Cr2O3(s) (R-3c), etch reaction 1/2 Cr2O3(s) + 3 HCOOH(g) → Cr(HCOO)3(g) + 1.5 H2O(g) by RPBE//r2SCAN+rVV10 (remark: only r2SCAN+rVV10 has a lab check's verdict; the last uptake includes an O atom's return to its site) -> overall reaction energy per atom removed 0.24 eV
a-InGaO (In:Ga = 1:5), O atom (bonded to 3 Ga; 3.24 Å from the defect) at an O vacancy with two H 4.0 and 5.8 Å away (charge +2; as one H on metal and a hydroxyl; the missing O was bonded to 3 Ga; the metals nearest to the vacant site are Ga at 2.1 Å, Ga at 2.2 Å, Ga at 2.6 Å, Ga at 2.8 Å and Ga at 3.0 Å) by DFT-r2SCAN (remark: such values missed their lab check; a learned potential made the glass; includes a lasting rearrangement of the glass) -> quadrupole coupling C_Q of ¹⁷O 5.16 MHz, field-gradient asymmetry η 0.12
α-quartz silicon dioxide (P3221), substitutional Ir impurity at the Si site, charge -2, spin 1/2, about C1 symmetry, nucleus: Si with 4 O at 1.58 to 1.64 Å, 3.04 Å from the atom with the most spin by DFT-HSE06 (remark: the isotropic part lacks core polarization) -> isotropic ²⁹Si hyperfine coupling a 3.75 MHz, axial ²⁹Si hyperfine coupling b (A∥ = a + 2b) -0.86 MHz
a-GaZnO (Ga:Zn = 1:5), O atom (neighbours Ga at 1.77 Å (which has 3 O), Zn at 1.96 Å (4 O), Zn at 2.02 Å (4 O); 1.86 Å from the defect) at an O vacancy (charge +2; the missing O was bonded to 1 Ga and 2 Zn; nearest metals Zn at 2.0 Å, Ga at 2.0 Å, Zn at 2.5 Å, Zn at 3.2 Å and Ga at 3.2 Å), 1 eV broadening, energy scale calibrated to ZnO's measured peak by LAK with a full core hole on r2SCAN geometries (remark: such values missed their lab check; a learned potential made the glass) -> peak energy of the O K-edge absorption (5th of 5 peaks) 546.1 eV